Calculated properties

According to transition-state theory on r²SCAN+rVV10, the reaction O-H* + HfCp(NMe2)3 → O-Hf(C5H5)(NMe2)2* + HNMe2 (HfCp(NMe2)3 = (cyclopentadienyl)tris(dimethylamido)hafnium) at a full inhibitor layer of trimethoxy(propyl)silane (bound by Si(nPr)(OMe)3 + H* → SiC5H13O2* + CH4O; 2.8 per nm²), less one molecule per cell, on non-crystalline SiO₂ with 4.1 surface OH groups per square nanometer (1.45 nm² cell, gas at 10 Pa) (remark: not checked against measurements; from a constrained structure, not a true saddle; one patch of a glass that a learned potential made; the slab has a lower form; the top may be a constrained point on the way into the layer; with estimated vibrations) has a log10 of the net rate per site in s⁻¹, ignoring competing reactions (150 °C) of -8.0, a log10 of the net rate per site in s⁻¹, ignoring competing reactions (250 °C) of -7.4 and a log10 of the net rate per site in s⁻¹, ignoring competing reactions (350 °C) of -7.0.